First-principles data

Task: estimate the r²SCAN+rVV10 result for TaF3 (space group C2/m).
Answer: theoretical band-gap energy 1.43 eV

Task: estimate the hybrid DFT (HSE06) result for N<sub>3</sub>H<sub>12</sub>PbBiGe<sub>2</sub>Te<sub>4</sub>F<sub>4</sub> (space group #160).
Answer: theoretical band-gap energy 1.36 eV

Task: estimate the hybrid DFT (HSE06) result for WAl<sub>6</sub>O<sub>12</sub> (space group #148).
Answer: theoretical band-gap energy 3.95 eV

Task: estimate the hybrid DFT (HSE06) result for RuScNOF<sub>6</sub> (space group #44).
Answer: theoretical band-gap energy 4.07 eV

Task: estimate the hybrid DFT (HSE06) result for Bi<sub>2</sub>PTe<sub>3</sub>IBr<sub>2</sub> (space group #8).
Answer: theoretical band-gap energy 1.46 eV

Q: What does hybrid DFT (HSE06) give for Ir<sub>3</sub>Rh<sub>5</sub>O<sub>12</sub> (space group #146)?
A: The theoretical band-gap energy is 2.06 eV.

Q: What does hybrid DFT (HSE06) give for InGeAsS (space group R3m)?
A: The theoretical band-gap energy is 1.45 eV.

Q: What does DD-r²SCANH with spin-orbit coupling give for Pt<sub>3</sub>Mg<sub>2</sub>O<sub>8</sub> (space group #12)?
A: The theoretical band-gap energy is 3.47 eV.

Q: What does DFT (r2SCAN) give for IrReSi<sub>2</sub> (space group #4)?
A: The theoretical band-gap energy is 0.00 eV.

Task: estimate the DFT (r2SCAN) result for TmGeO (space group #166) (remark: 4f levels left out).
Answer: theoretical band-gap energy 1.06 eV

Q: What does DFT (r2SCAN) give for ordered Ga<sub>1.5</sub>Al<sub>1.5</sub>O<sub>4</sub> (space group #160)?
A: The theoretical band-gap energy is 2.66 eV.

Q: What does hybrid DFT (HSE06) give for ZnCdHg<sub>2</sub>Se<sub>4</sub> (space group #82)?
A: The theoretical band-gap energy is 0.83 eV.